First-principles data

Ba₃GeSe [R3c] was studied in r2SCAN+rVV10, where its net magnetic moment μ equals 0.00 Bohr magnetons per atom.
Gd₄N₂Se₃ [C2/m] was studied in DFT-PBE, where its net magnetic moment μ equals 0.00 Bohr magnetons per atom.
CsCu₂I₂Br [Cmcm] was studied in DFT-HSE06, where its calculated direct band gap equals 3.47 eV.
Experimentally, V2O4 (alpha, P21/c) has a formation enthalpy of -1427.2 kJ/mol (298 K). VO₂ [Pnma] was studied in DFT-PBE, where its formation energy equals -2.19 eV/atom.
Within DFT-HSE06, Rb₆Ag₂OS [Fm3̄m] is found to have a calculated direct band gap of 1.59 eV.
Within DFT-r2SCAN, AgSrI [Pnma] is found to have a modulus of rigidity of 11 GPa and a Young's modulus of 29 GPa.
RbBeNbO₄ [I4̄] was studied in DFT-HSE06, where its net magnetic moment μ equals 0.00 Bohr magnetons per atom.
Within DFT-HSE06, Ra2BiTaO6 [R-3m] is found to have a volume per atom of 16.5 Å^3/atom.